DFT results

crystal	symmetry	system	theory	maximum host-atom displacement [Å]
orthorhombic Na<sub>3</sub>PuO<sub>4</sub>	Fmmm	neutral Na self-interstitial (Na<sub>i</sub>), 32-site supercell	PBEsol	0.673
rhombohedral BaCuZn<sub>2</sub>	R-3m	neutral Zn self-interstitial (Zn<sub>i</sub>), 32-site supercell	r2SCAN	1.084